First-principles data

Formula & Case & Functional & Remark & Result \\
\hline
amorphous SiO$_{2}$ surface with 4.1 OH nm⁻² & etch step (*O)3Si(OH) + HF(g) + HF(g) → (*O)2SiF(OH) + *OH + HF(g) (HF breaking the Si-O back bond, with a second HF as the proton's relay), 1.45 nm² cell, Si site starting with 1.60, 1.63, 1.64 and 1.64 Å bonds to O & transition-state theory on RPBE//r2SCAN+rVV10 & r2SCAN+rVV10 missed its lab check on barriers; one patch of a glass that a learned potential made; one site of one small amorphous model; the surface is metastable, as it has a lower form & log10 of the rate constant of crossing the barrier in s⁻¹ (from the adsorbed state, 25 °C) -3.2; log10 of the rate constant of crossing the barrier in s⁻¹ (from the adsorbed state, 250 °C) 3.3 \\
H/a-InGaZnO$_{4}$ (12.0 atoms nm⁻² adsorbed on the clean surface) & 1.16 nm² supercell & r2SCAN+rVV10 & a rebuilt layer, which a real surface needn't reach; one patch of a glass that a learned potential made & mean Bader charge before the modification (lifted surface O bonded to 1 H of the added atoms) -1.27 e; mean Bader charge after the modification (lifted surface O bonded to 1 H of the added atoms) -1.26 e; mean length of the intact back bonds to Ga, Zn before the modification (lifted surface O bonded to 1 H of the added atoms) 1.860 Å; mean length of the intact back bonds to Ga, Zn after the modification (lifted surface O bonded to 1 H of the added atoms) 1.956 Å \\
Si monovacancy near the interface between Si$_{3}$N$_{4}$ and Si(001) & Si region, 9.3 Å from interface no. 2, 4 Si in the site's first coordination shell, ε$_{F}$ at the Si valence band top, atoms exchanged with elemental Si & HSE06 & one site in one model; a nearby site is lower; a lower state of another sort isn't counted; not checked against measurements & formation energy (charge +2) 4.03 eV; formation energy (charge +1) 4.03 eV; formation energy (charge 0) 4.16 eV \\
Ta$_{2}$O$_{5}$ with an amorphous structure & one Ar atom, lowest-energy site in one cell, centered 2.59 Å from the nearest atom of the pristine glass, shortest contact Ar–O 2.76 Å & PBE0-D3(BJ) on r2SCAN+rVV10 geometries & not checked against measurements; a learned potential made the glass & solution energy (from the free gas, negative if bound) 0.31 eV \\